First-principles data

r2SCAN+rVV10 run on SiAlBOxNy glass (Si:Al:B = 71:23:6, O:N = 70:30) (remark: a learned potential made the glass) finished: gravimetric density = 2.607 g/cm^3, Young's modulus (Y) = 121 GPa, mean cationic coordination number ⟨CN⟩ = 3.97, average bond length = 1.693 Å, per-atom formation energy = -2.33 eV per atom
r2SCAN+rVV10 run on SiYAlOxNy glass (Si:Y:Al = 58:37:5, O:N = 85:15) (remark: a learned potential made the glass) finished: gravimetric density = 3.623 g/cm^3, Young's modulus (Y) = 102 GPa, mean cationic coordination number ⟨CN⟩ = 4.90, average bond length = 1.985 Å, per-atom formation energy = -3.02 eV per atom
r2SCAN+rVV10 run on amorphous Sn68In32 oxide (remark: a learned potential made the glass) finished: gravimetric density = 6.711 g/cm^3, Young's modulus (Y) = 118 GPa, mean cationic coordination number ⟨CN⟩ = 5.85, average bond length = 2.100 Å, per-atom formation energy = -1.76 eV per atom
r2SCAN+rVV10 run on Sb₀.₃P₀.₀₉Se₀.₆₁ glass (remark: a learned potential made the glass) finished: gravimetric density = 4.874 g/cm^3, Young's modulus (Y) = 18.8 GPa, average bond length = 2.561 Å, per-atom formation energy = -0.140 eV per atom
r2SCAN run on glassy Fe₀.₆₄Ta₀.₁B₀.₁₇C₀.₀₉ (remark: a learned potential made the glass) finished: gravimetric density = 8.777 g/cm^3, CN_avg = 11.7, average bond length = 2.482 Å, per-atom formation energy = 0.0547 eV per atom
r2SCAN+rVV10 run on Al₀.₅₄Si₀.₂₉Li₀.₁₇O₁.₄₇₅ glass (remark: a learned potential made the glass) finished: gravimetric density = 2.675 g/cm^3, Young's modulus (Y) = 97.4 GPa, mean cationic coordination number ⟨CN⟩ = 4.16, average bond length = 1.781 Å, per-atom formation energy = -3.03 eV per atom
r2SCAN+rVV10 run on amorphous Si62Al38 oxynitride with 10% N (remark: a learned potential made the glass) finished: gravimetric density = 2.688 g/cm^3, Young's modulus (Y) = 111 GPa, mean cationic coordination number ⟨CN⟩ = 4.14, average bond length = 1.709 Å, per-atom formation energy = -2.81 eV per atom
r2SCAN+rVV10 run on amorphous Zn50Ge19W16Hf15 oxide (remark: a learned potential made the glass) finished: gravimetric density = 6.329 g/cm^3, Young's modulus (Y) = 82.9 GPa, mean cationic coordination number ⟨CN⟩ = 4.83, average bond length = 1.957 Å, per-atom formation energy = -2.15 eV per atom
r2SCAN+rVV10 run on amorphous Al91Hf9 oxide (remark: a learned potential made the glass) finished: gravimetric density = 3.894 g/cm^3, Young's modulus (Y) = 153 GPa, mean cationic coordination number ⟨CN⟩ = 4.73, average bond length = 1.845 Å, per-atom formation energy = -3.27 eV per atom
a learned potential run on AlSiTaYOxNy glass (Al:Si:Ta:Y = 40.5:37.5:12:10, O:N = 80:20) finished: specific mass = 3.804 g/cm^3, atomic density = 77.93 atoms/nm³, mean cationic coordination number = 4.54
r2SCAN+rVV10 run on amorphous Nb37La36Hf27 oxide (remark: a learned potential made the glass) finished: gravimetric density = 6.464 g/cm^3, Young's modulus (Y) = 89.1 GPa, mean cationic coordination number ⟨CN⟩ = 6.47, average bond length = 2.230 Å, per-atom formation energy = -3.44 eV per atom
r2SCAN+rVV10 run on amorphous Al55Ba35B10 oxide (remark: a learned potential made the glass) finished: gravimetric density = 3.971 g/cm^3, Young's modulus (Y) = 66.5 GPa, mean cationic coordination number ⟨CN⟩ = 5.07, average bond length = 2.247 Å, per-atom formation energy = -3.17 eV per atom